First-principles data

When neutral $\mathrm{V_{Ge}}$ (site 1 of 2) in ZrTiGe$_{4}$O$_{12}$ in C2, no. 5 (periodic cell with 36 atoms) is calculated with LC-ωPBE, the theoretical maximum bandgap in the neighbourhood of the Fermi energy is 6.601 eV, the theoretical energy separation between the highest filled and lowest empty states is 6.601 eV, the net spin magnetic moment per cell is 2 Bohr magnetons and the largest atomic spin magnetic moment is 0.604 Bohr magnetons.